- tetragonal (P42/nmc) HfO2 with Ce on 6.25% of the cation sites, clamped to the polar phase's (111) plane at +1% biaxial strain, in its own lowest orientation, one quasi-random Hf30Ce2O64 cell: r2SCAN+rVV10 (remark: the tetragonal cell is distorted, and is tetragonal only on average) mean Bader charge of Ce 2.43 e, mean Bader charge of Hf 2.73 e, mean Bader charge of O -1.36 e
- monoclinic Hf0.5Zr0.5O2, space group P21/c, with Ce substituted on 12.5% of the cation sublattice, σ = 0, single SQS configuration, Hf14Zr14Ce4O64: r2SCAN+rVV10 mean Bader charge of Ce 2.41 e, mean Bader charge of Hf 2.72 e, mean Bader charge of Zr 2.68 e, mean Bader charge of O -1.33 e
- Ce-alloyed polar Pca2₁ ZrO2 with Ce on 6.25% of cation sites, (111) thin film under -3% biaxial strain, one quasirandom Zr30Ce2O64 supercell: r2SCAN+rVV10 mean Bader charge of Ce 2.41 e, mean Bader charge of Zr 2.68 e, mean Bader charge of O -1.33 e
- monoclinic HfO2, space group P21/c, with Ce substituted on 12.5% of the cation sublattice, polar-phase (001) in-plane lattice, ε∥ = +2%, this phase in its lowest-energy epitaxial orientation, single quasirandom Hf28Ce4O64 supercell: r2SCAN+rVV10 mean Bader charge of Ce 2.41 e, mean Bader charge of Hf 2.72 e, mean Bader charge of O -1.34 e